Computed values

Task: estimate the r2SCAN+rVV10 result for trigonal Ba3TeSe2 (space group P-3m1).
Answer: m* of holes parallel to the (001) plane 0.82 mₑ and mh* along c 1.6 mₑ

Q: What does r2SCAN+U give for triclinic CsMnP6O18 (space group P-1)?
A: The effective mass of holes in the b direction is 16 mₑ.

Q: What does DFT (r2SCAN) give for RbLuMo2O8 (space group P-3m1)?
A: The m* of holes parallel to the (001) plane is 9.7 mₑ and the mh* along c is 8.7 mₑ.

Q: What does DFT (r2SCAN) give for BaCuO2 (space group Cmcm)?
A: The mh* along c is 0.37 mₑ, the mh* (∥ a) is 16 mₑ and the effective mass of holes in the b direction is 40 mₑ.

Q: What does DFT (r2SCAN) give for orthorhombic NaCa2ReN4 (space group Pmn2_1)?
A: The mh* (∥ a) is 4.7 mₑ, the mh* along c is 4.7 mₑ and the effective mass of holes in the b direction is 9.5 mₑ.

Task: estimate the r2SCAN+rVV10 result for monoclinic Rb2N2Te (space group C2/c).
Answer: hole effective mass at 6° from [101] 2.4 mₑ, hole effective mass at 6° from [10−1] 2.5 mₑ and effective mass of holes in the b direction 2.6 mₑ

Q: What does r2SCAN+rVV10 give for orthorhombic RaCuCmS3 (space group Cmcm)?
A: The mh* (∥ a) is 0.76 mₑ, the mh* along c is 2.0 mₑ and the effective mass of holes in the b direction is 2.4 mₑ.

Task: estimate the r2SCAN+U result for hexagonal Ba3NiSb2O9 (space group P6_3mc).
Answer: m* of holes parallel to the (001) plane 1.9 mₑ

Q: What does r2SCAN+U give for monoclinic Na3CrSiO4(CO3) (space group P2_1/m)?
A: The effective mass of holes in the b direction is 21 mₑ and the mh* (∥ a) is 38 mₑ.

Task: estimate the r2SCAN+rVV10 result for monoclinic C7H5N3OS (space group P2_1/c).
Answer: hole effective mass at 10° from [10−1] 3.2 mₑ, hole effective mass at 20° from [101] 6.2 mₑ and effective mass of holes in the b direction 10 mₑ

Task: estimate the r2SCAN+rVV10 result for Cs2OsBrCl5 (space group I4mm).
Answer: m* of holes parallel to the (001) plane 4.2 mₑ and mh* along c 4.7 mₑ

Q: What does r2SCAN+U give for Rb2U3MoO12 (space group C2/m)?
A: The effective hole mass along a direction tilted 10° from the normal to the a–b plane is 1.4 mₑ, the effective hole mass along a direction 10° from the a axis is 1.9 mₑ and the effective mass of holes in the b direction is 3.5 mₑ.

Task: estimate the DFT (r2SCAN) result for La6Al2SiS14 (space group P3).
Answer: m* of holes parallel to the (001) plane 2.6 mₑ and mh* along c 0.41 mₑ

Q: What does DFT (r2SCAN) give for monoclinic Y2Cr4Ga3N3 (space group C2/c)?
A: The effective mass of holes in the b direction is 1.1 mₑ, the effective hole mass along a direction 14° from the a axis is 1.7 mₑ and the effective hole mass along a direction tilted 14° from the normal to the a–b plane is 3.5 mₑ.

Task: estimate the r2SCAN+U result for monoclinic NiPdGaF6 (space group C2/c).
Answer: valence-band hole effective mass at an angle of 28° to the reciprocal axis a* 42 mₑ

Task: estimate the r2SCAN+rVV10 result for triclinic C14H15FO3S (space group P-1).
Answer: effective mass of holes in the b direction 4.9 mₑ and hole effective mass at 16° from [101] 36 mₑ

Task: estimate the r2SCAN+rVV10 result for orthorhombic Al2Se2S (space group Imm2).
Answer: mh* (∥ a) 0.51 mₑ, mh* along c 3.3 mₑ and effective mass of holes in the b direction 5.1 mₑ

Task: estimate the r2SCAN+U result for orthorhombic LiU3O8 (space group Amm2).
Answer: mh* along c 7.4 mₑ

Task: estimate the DFT (r2SCAN) result for orthorhombic RhO(OH) (rhodium(III) oxide hydroxide) (space group Pmn2_1).
Answer: mh* along c 1.3 mₑ, mh* (∥ a) 3.7 mₑ and effective mass of holes in the b direction 5.1 mₑ

Task: estimate the DFT (r2SCAN) result for monoclinic GaS2BrO8 (space group C2/m).
Answer: hole effective mass at 4° from [101] 1.7 mₑ, effective mass of holes in the b direction 3.8 mₑ and hole effective mass at 7° from [10−1] 43 mₑ

Q: What does DFT (r2SCAN) give for clinoenstatite (magnesium metasilicate)?
A: The mh* along c is 3.5 mₑ, the effective mass of holes in the b direction is 9.0 mₑ and the hole effective mass perpendicular to the bc plane is 22 mₑ.

Task: estimate the r2SCAN+rVV10 result for C18H20N8NiO2 (space group P-1).
Answer: mh* (∥ a) 4.1 mₑ

Task: estimate the r2SCAN+rVV10 result for monoclinic SeOF2 (seleninyl difluoride) (space group P2_1).
Answer: effective hole mass along a direction 16° from the a axis 5.0 mₑ, effective mass of holes in the b direction 5.0 mₑ and effective hole mass along a direction tilted 16° from the normal to the a–b plane 14 mₑ

Q: What does DFT (r2SCAN) give for Ta2NiRuSn2 (space group I-42d)?
A: The m* of holes parallel to the (001) plane is 0.62 mₑ and the mh* along c is 0.70 mₑ.